DFT results

Crystal & Symmetry & System & Functional & Remark & Result \\
\hline
O interstitial in 3:2:1 (In:Ga:Zn) amorphous In-Ga-Zn oxide & - & at a site where it rests at charge 0 as a peroxide ion, with O bonded to Zn at 2.10 Å, In at 2.13 Å, In at 2.37 Å, and O bonded to Ga at 2.08 Å, In at 2.27 Å, In at 2.58 Å & HISS & a learned potential made the glass; not checked against measurements, and a related check on crystals missed; a single hole may be bound too weakly; one site in one model & effective correlation energy U_eff -1.29 eV \\
CH₃CH₂I* → CH₂CH₂I* + H* on Ru(0001) & - & - & harmonic transition-state theory on rev-vdW-DF2 & this method missed its lab check on barriers; the saddle is mainly another motion than the bond's breaking; a reactant or product has no intact minimum; further bonds break past the saddle & log10 k_fwd (s⁻¹) at 200 °C 12.6; log10 k_fwd (s⁻¹) at 300 °C 12.7; log10 k_fwd (s⁻¹) at 400 °C 12.8; common logarithm of the reaction probability per molecule striking the surface from the gas at 300 °C 0.0 \\
MoCl₄ + CH₃OH → Mo(CH₃O)Cl₃ + HCl (gas-phase protonolysis) & - & - & transition-state theory with Eckart tunneling on r2SCAN-D4//ωB97X-D3(BJ) & the same calculation in ωB97M-V missed its lab check on rates & log10 k_HPL at 100 °C (k in cm³/molecule/s) -12.8; log10 k_HPL at 200 °C (k in cm³/molecule/s) -12.9; log10 k_HPL at 300 °C (k in cm³/molecule/s) -12.9; log10 k_HPL at 400 °C (k in cm³/molecule/s) -12.9 \\
Ta & Im-3m & free-standing 0.57 nm diameter [111] nanowire, 4 atoms per repeat & PBEsol on rescaled r2SCAN geometries & not checked against measurements; partly reconstructed from the ideal cut & energy ΔE above the bulk crystalline phase (T = 0 K) 2.392 eV/atom; (E − E_bulk)/A at 0 K (A the nominal surface area) 3.05 J/m2 \\